Within r²SCAN, platinum incorporated on the ruthenium sublattice (PtRu) in Ga3Ru2Mg3 in P-62m, no. 189 (1 in 6) is found to have a lattice parameter a of 7.114 angstrom, a unit cell dimension c of 2.994 angstrom, a mean dopant-site bond length (CN = 11) of 2.742 angstrom and a volumetric strain based on volume per atom of 0.478 %. Mercury incorporated on the indium sublattice (HgIn) in ordered In0.5Ga0.375Al0.125Se in P-42m, no. 111 (1 in 8) was studied in r²SCAN, where its lattice parameter a equals 8.246 angstrom, its unit cell dimension c equals 6.088 angstrom, its mean dopant-site bond length (CN = 6) equals 3.151 angstrom and its volumetric strain based on volume per atom equals 0.242 %. Within r²SCAN, Al2GaY8 in P-1, no. 2 is found to have a lattice parameter a of 5.048 angstrom, a unit-cell edge length b of 6.720 angstrom and a unit cell dimension c of 9.764 angstrom. Within r²SCAN, oxygen incorporated on the nitrogen sublattice (O_N) (site 1 of 3) in V2Ta3N5 in P-6m2, no. 187 (1 in 20) is found to have a lattice parameter a of 2.873 angstrom, a unit cell dimension c of 13.93 angstrom, a mean dopant-site bond length (CN = 6) of 2.184 angstrom and a volumetric strain based on volume per atom of 0.157 %. Ni substituting for Co in Fe2Co in I4/mmm (1 in 9) was studied in r²SCAN, where its lattice parameter a equals 2.831 angstrom, its unit cell dimension c equals 8.652 angstrom, its mean dopant-site bond length (CN = 8) equals 2.465 angstrom and its volumetric strain based on volume per atom equals 0.224 %. ScSb3Se3Te3 in Cm was studied in HSE06+D3, where its lattice parameter a equals 7.084 angstrom, its unit-cell edge length b equals 4.093 angstrom and its unit cell dimension c equals 20.03 angstrom. A slab model of the (100) surface of In2Sr2O5 (about 14 Å thick (on the ordered crystal's own axes)) was studied in PBEsol, where its lattice parameter a equals 4.103 angstrom, its unit-cell edge length b equals 6.692 angstrom, its average distance from each atom to its closest neighbor equals 2.223 angstrom and its distance between the outermost atomic planes equals 12.36 angstrom. ReMoS3Te in Pmn21, no. 31 was studied in r²SCAN+D3(BJ), where its lattice parameter a equals 3.225 angstrom, its unit-cell edge length b equals 5.592 angstrom, its unit cell dimension c equals 12.88 angstrom, its mass density equals 7.233 g/cm³, its average distance from each atom to its closest neighbor equals 2.447 angstrom and its mean layer spacing equals 6.442 angstrom. Within r²SCAN, MgRh3In2 in P-3m1 is found to have a lattice parameter a of 4.482 angstrom and a unit cell dimension c of 5.472 angstrom. Nickel incorporated on the rhodium sublattice (NiRh) in Rh3La7 in P63mc, no. 186 (1 in 12) was studied in r²SCAN, where its lattice parameter a equals 10.12 angstrom, its unit cell dimension c equals 6.610 angstrom, its mean dopant-site bond length (CN = 9) equals 3.187 angstrom and its volumetric strain based on volume per atom equals 0.034 %. Lead incorporated on the zirconium sublattice (PbZr) in ZrSc2N3 in P-3m1, no. 164 (1 in 4) was studied in r²SCAN, where its lattice parameter a equals 3.254 angstrom, its unit cell dimension c equals 7.893 angstrom, its mean dopant-site bond length (CN = 6) equals 2.452 angstrom and its volumetric strain based on volume per atom equals 4.029 %. CaSr4Ba in P4/mmm, no. 123 was studied in r²SCAN, where its lattice parameter a equals 4.863 angstrom, its unit cell dimension c equals 13.98 angstrom, its mass density equals 2.651 g/cm³, its average distance from each atom to its closest neighbor equals 4.122 angstrom and its closest atom–atom distance equals 4.051 angstrom. Zr4PN2 in Cmcm, no. 63 was studied in r²SCAN, where its lattice parameter a equals 3.398 angstrom, its unit-cell edge length b equals 10.86 angstrom and its unit cell dimension c equals 11.40 angstrom. Zinc incorporated on the gallium sublattice (ZnGa) (10-fold site) in Ga3RuY in Pm-3m, no. 221 (1 in 18) was studied in r²SCAN, where its lattice parameter a equals 6.387 angstrom, its mean dopant-site bond length (CN = 10) equals 2.796 angstrom and its volumetric strain based on volume per atom equals -0.069 %. ordered Cd0.25Zn0.75Se0.75Te0.25 in Imm2, no. 44 was studied in HSE06, where its lattice parameter a equals 8.369 angstrom, its unit-cell edge length b equals 8.388 angstrom, its unit cell dimension c equals 11.84 angstrom, its mass density equals 5.380 g/cm³, its average distance from each atom to its closest neighbor equals 2.525 angstrom and its average distance from Se to its 4 nearest neighbors equals 2.539 angstrom. Indium incorporated on the magnesium sublattice (InMg) (site 2 of 3) in Ag2Mg6Ba in P4/mmm, no. 123 (4.17% In) was studied in r²SCAN (remark: doubtful: the k-mesh, or the interpolation on it, may be too coarse), where its lattice parameter a equals 4.591 angstrom and its unit cell dimension c equals 10.61 angstrom. Molybdenum incorporated on the scandium sublattice (MoSc) (15-fold site) in Sc5Si3 in P63/mcm, no. 193 (1 in 20) was studied in r²SCAN, where its lattice parameter a equals 7.861 angstrom, its unit cell dimension c equals 5.758 angstrom, its mean dopant-site bond length (CN = 15) equals 3.157 angstrom and its volumetric strain based on volume per atom equals -2.073 %. Palladium incorporated on the indium sublattice (PdIn) in orthorhombic InS (1 in 16) was studied in PBEsol, where its lattice parameter a equals 3.990 angstrom, its unit-cell edge length b equals 11.03 angstrom, its unit cell dimension c equals 3.917 angstrom, its mean dopant-site bond length (CN = 4) equals 2.480 angstrom and its volumetric strain based on volume per atom equals -6.551 %. Na substituting for Ca in CaV2O5 in P21/m (1 in 4) was studied in r²SCAN, where its lattice parameter a equals 4.904 angstrom, its unit-cell edge length b equals 3.574 angstrom, its unit cell dimension c equals 11.30 angstrom, its mean dopant-site bond length (CN = 8) equals 2.535 angstrom and its volumetric strain based on volume per atom equals -0.535 %. ZnAs2F12 in P-1, no. 2 was studied in HSE06+D3, where its lattice parameter a equals 4.953 angstrom, its unit-cell edge length b equals 5.260 angstrom, its unit cell dimension c equals 8.625 angstrom, its mass density equals 3.885 g/cm³, its average distance from each atom to its closest neighbor equals 1.760 angstrom and its mean layer spacing equals 8.227 angstrom. Within r²SCAN, FeTaGe in P-62m, no. 189 (remark: doubtful: the cells may be in different spin or electronic states, so their differences needn't come from the stated change) is found to have a lattice parameter a of 6.197 angstrom and a unit cell dimension c of 3.749 angstrom. Within r²SCAN, oxygen incorporated on the boron sublattice (OB) in Cr2B in I4/mcm, no. 140 (12.5% O) is found to have a lattice parameter a of 5.073 angstrom, a unit cell dimension c of 4.305 angstrom, a mean dopant-site bond length (CN = 10) of 2.203 angstrom and a volumetric strain based on volume per atom of 0.015 %. Chlorine incorporated on the selenium sublattice (ClSe) (next to 1 Hg and 3 Mg) in ordered Mg0.5Hg0.5Se in Pmn21, no. 31 (1 in 16) was studied in r²SCAN, where its lattice parameter a equals 4.324 angstrom, its unit-cell edge length b equals 8.581 angstrom, its unit cell dimension c equals 6.094 angstrom, its mean dopant-site bond length (CN = 4) equals 2.838 angstrom and its volumetric strain based on volume per atom equals 1.552 %. Barium incorporated on the lanthanum sublattice (BaLa) in low-temperature orthorhombic NiLa2O4 (12.5% Ba) was studied in r²SCAN, where its lattice parameter a equals 5.434 angstrom, its unit-cell edge length b equals 12.74 angstrom, its unit cell dimension c equals 5.488 angstrom, its mean dopant-site bond length (CN = 9) equals 2.781 angstrom and its volumetric strain based on volume per atom equals -0.554 %. Within r²SCAN, germanium incorporated on the silicon sublattice (GeSi) (site 1 of 3) in MoCo2Si3 in R3m, no. 160 (1 in 12) is found to have a lattice parameter a of 3.818 angstrom, a unit cell dimension c of 19.06 angstrom, a mean dopant-site bond length (CN = 10) of 2.594 angstrom and a volumetric strain based on volume per atom of 0.710 %. Within rVV10, tin incorporated on the antimony sublattice (SnSb) (site 6 of 6) in Sb6Se2Te7 in P1, no. 1 (1 in 12) is found to have a lattice parameter a of 4.304 angstrom, a unit-cell edge length b of 10.47 angstrom, a unit cell dimension c of 11.46 angstrom, a mean dopant-site bond length (CN = 6) of 3.149 angstrom and a volumetric strain based on volume per atom of -0.224 %. Within r²SCAN, lead incorporated on the indium sublattice (PbIn) in GaIn2BSb4 in Pmm2, no. 25 (1 in 8) is found to have a lattice parameter a of 4.348 angstrom, a unit-cell edge length b of 8.606 angstrom, a unit cell dimension c of 6.235 angstrom, a mean dopant-site bond length (CN = 4) of 2.891 angstrom and a volumetric strain based on volume per atom of 1.046 %. Bi substituting for Mg in AlB2-type MgB2 in P6/mmm (4.17% Bi) was studied in r²SCAN, where its lattice parameter a equals 3.080 angstrom, its unit cell dimension c equals 3.544 angstrom, its mean dopant-site bond length (CN = 12) equals 2.604 angstrom and its volumetric strain based on volume per atom equals 1.654 %. Tin incorporated on the arsenic sublattice (SnAs) (next to 3 Hf and 3 Ta) in Ta3HfC2As2 in P3m1, no. 156 (1 in 8) was studied in r²SCAN, where its lattice parameter a equals 3.343 angstrom, its unit cell dimension c equals 12.16 angstrom, its mean dopant-site bond length (CN = 6) equals 2.797 angstrom and its volumetric strain based on volume per atom equals 1.355 %. Zinc incorporated on the molybdenum sublattice (ZnMo) in majindeite (Mo3Mg2O8) (1 in 6) was studied in r²SCAN (remark: doubtful: a label or description may not fit the structure that was computed), where its lattice parameter a equals 5.846 angstrom, its unit cell dimension c equals 10.05 angstrom, its mean dopant-site bond length (CN = 6) equals 2.082 angstrom and its volumetric strain based on volume per atom equals -0.221 %. Rhodium incorporated on the iridium sublattice (RhIr) in IrBa3C3N3 in P63/m, no. 176 (1 in 4) was studied in r²SCAN, where its lattice parameter a equals 9.267 angstrom, its unit cell dimension c equals 5.800 angstrom, its mean dopant-site bond length (CN = 3) equals 1.900 angstrom and its volumetric strain based on volume per atom equals 0.123 %. CoMn2Ba3O9 in R3m, no. 160 was studied in PBEsol, where its lattice parameter a equals 5.582 angstrom and its unit cell dimension c equals 20.62 angstrom.